DFT (PBEsol) run on cubic In2Hf6S (space group Fm-3m) finished: bulk elastic modulus = 118 GPa
PET-OMAD-S (machine-learned potential) run on monoclinic Rh2BaSi2 (space group P2_1/c) finished: formation energy = -0.9 eV/atom